Calculated properties

formula  symmetry  functional  polar optical phonon (POP) fraction of intrinsic electron scattering at 600 K [%]  ratio of the maximum n-type power factor along the best axis to the worst-axis power factor at the same carrier concentration (AMSET, 600 K)  peak n-type thermoelectric power factor S²σ at 600 K along the most favorable axis, from AMSET [μW/(cm K²)]  σ (AMSET, n_e = 10¹⁹ cm⁻³, T = 600 K) [S/cm]  AMSET carrier mobility at an n-type doping level of 10¹⁹ cm⁻³ and T = 600 K [cm²/Vs]
monoclinic Cu2CdGeSeS3  Cm, No. 8  AMSET without the carriers' screening of phonons (r2SCAN's bands fitted to HSE06's, with spin-orbit coupling)  94  1.0  6.7  212  132
rhombohedral Bi2GeTe4  R-3m, No. 166  AMSET without the carriers' screening of phonons (r2SCAN's bands fitted to HSE06's, with spin-orbit coupling)  95  3.4  13.5  247  115
K2AgP  Cmcm  AMSET without the carriers' screening of phonons (r2SCAN's bands fitted to HSE06's, with spin-orbit coupling)  98  6.7  9.7  26  16
orthorhombic Ag2CdGeS4  Pna21, No. 33  AMSET without the carriers' screening of phonons (r2SCAN's bands fitted to HSE06's, with spin-orbit coupling)  93  1.1  4.0  101  63
wurtzite-stannite Cu2HgSiS4  -  AMSET without the carriers' screening of phonons (r2SCAN's bands fitted to HSE06's, with spin-orbit coupling)  93  2.9  6.1  78  49
Cu2ZnSiTeSe3  Cm  AMSET without the carriers' screening of phonons (r2SCAN's bands fitted to HSE06's, with spin-orbit coupling)  92  2.2  16.8  246  153
orthorhombic Rb2CuTaTe4  Fddd, No. 70  AMSET without the carriers' screening of phonons (r2SCAN's bands fitted to HSE06's, with spin-orbit coupling)  99  26.9  5.1  3  2
orthorhombic MgCd2O3  Cmc21, No. 36  AMSET without the carriers' screening of phonons (r2SCAN's bands fitted to HSE06's, with spin-orbit coupling)  81  1.1  2.6  43  27
In4Se3S  P63mc  AMSET without the carriers' screening of phonons (r2SCAN's bands fitted to HSE06's, with spin-orbit coupling)  95  1.0  4.7  189  118
chalcopyrite AgInS2  -  AMSET without the carriers' screening of phonons (r2SCAN's bands fitted to HSE06's, with spin-orbit coupling)  93  1.0  4.4  135  84
hexagonal K3Sb  -  AMSET without the carriers' screening of phonons (r2SCAN's bands fitted to HSE06's, with spin-orbit coupling)  99  1.4  3.0  64  40
monoclinic Bi3SbSe6  P21/m, No. 11  AMSET without the carriers' screening of phonons (r2SCAN's bands fitted to HSE06's, with spin-orbit coupling)  88  9.8  10.6  24  15
tetragonal MgZnTe2  P-4m2, No. 115  AMSET without the carriers' screening of phonons (r2SCAN's bands fitted to HSE06's, with spin-orbit coupling)  97  1.2  7.0  138  86
wurtzstannite Cu2CdGeS4  -  AMSET without the carriers' screening of phonons (r2SCAN's bands fitted to HSE06's, with spin-orbit coupling)  93  1.2  6.5  163  102
chalcopyrite ZnSiAs2  I-42d, No. 122  AMSET without the carriers' screening of phonons (r2SCAN's bands fitted to HSE06's, with spin-orbit coupling)  90  1.2  74.7  198  124
tetragonal AgMg2AlSe4  I-42m, No. 121  AMSET without the carriers' screening of phonons (r2SCAN's bands fitted to HSE06's, with spin-orbit coupling)  96  1.0  3.7  100  62